Computed values

* Sr6IrAu [C2/m]: r²SCAN+rVV10 imaginary dielectric function ε_2 (interband only) at 3 eV 4.0, imaginary dielectric function ε_2 (interband only) at 5 eV 2.1
* Y7Zn2Te2 [No. 44]: DFT (r2SCAN) Te 5p orbital occupancy per atom 4.5, band center ε_5p − E_F of occupied Te states -4.25 eV